DFT results

| Crystal | Space group | System | Method | Remark | Result |
|---|---|---|---|---|---|
| Cl2HfN2Zr | R3m | 2D sheet, layer count 3 | r²SCAN+rVV10 | - | computed band-gap energy 2.23 eV |
| scandium indium nitride Sc3In2N5 | C2/m | neutral O interstitial (O_i), 30-atom supercell, referenced to the pure elements | PBE | - | formation energy E_f 0.80 eV |
| Pb3SSeTe | P3m1 | - | PBE | - | formation energy per atom -0.49 eV/atom |
| BrCl5Cs2Pb2 | I4/mmm | - | MACE-MPA-0+D3(BJ) (machine-learned potential) | - | compression modulus 23 GPa |
| LaB4C2 | P4/mmm | neutral B vacancy, 28-atom cell, from the pure elements | PET-OMat-S (machine-learned potential) | - | formation energy E_f -0.21 eV |
| Hf2ZrTi3H6 | Pm | - | vdW-DF-cx | - | computed band-gap energy 0.00 eV |
| L21 AlRu2Ti | - | Cd at the Al position (Cd_Al), 1/8 substitution | LDA | doubtful | DOS within ~0.4 eV of EF 0.749 states/eV per atom |
| scandium indium aluminum nitride Sc2InAl2N5 | R3m | Zn at the In position (Zn_In), 1/4 substitution | PBE | doubtful: it includes the strain energy of another functional's geometry | substitution energy E_sub -0.05 eV |